With DFT-r2SCAN, we obtain for the Ni-Cu compound NiCu5 (#12) an atomic volume of 11.2 Å³/atom.
Calculations on the neutral O vacancy in h-magnesium monoxide (cell size N_atoms = 32) with HSE06@PBE yield a theoretical widest DOS gap near the Fermi level EF of 2.535 eV and a theoretical gap between the highest occupied and lowest unoccupied levels of 2.535 eV. When undoped MgO (rock-salt, Fm-3m) is measured, the band gap is 7.8 eV (approximate).